{"formula": "RhCo3Ni2Al6", "sg": "C2/m", "case": "(001) surface, 18.3 Å film", "xc": "HSEsol", "remark": "doubtful", "E_vac − E_F [eV]": 4.83}
{"formula": "B2 PtSc", "sg": "#221", "case": "(110) face, 13.8 Å thick", "xc": "PBEsol", "E_vac − E_F [eV]": 3.67}
{"formula": "CoMoNi₂Si₅", "sg": "#44", "case": "(100) face, 3.8 Å thick", "xc": "r2SCAN", "E_vac − E_F [eV]": 4.76}
{"formula": "TiV₅", "case": "(110)-oriented film, parent-cubic {211} orientation, thickness of about 14 Å, with replacement of the outermost vanadium by chromium", "xc": "LDA", "E_vac − E_F [eV]": 4.19}